First-principles data

Q: What does r2SCAN meta-GGA give for the (10-10) surface of Y3Pd2Ga3Ge [P-62m] (19.1 Å film)?
A: The workfunction is 3.22 eV.

Task: estimate the r²SCAN+rVV10 result for a (100)-oriented surface of monoclinic Ti8ZnSb2 [No. 12] (thickness t = 13.5 Å).
Answer: workfunction 4.21 eV